Simulation summary

| Compound | Symmetry | Theory | Energy of mixing from GeSn3Si2N8 and GeHf3Si2N8 in the Pm structure [meV/atom] |
|---|---|---|---|
| monoclinic GeHf₂SnSi₂N₈ | No. 6 | PBEsol | -7.035 |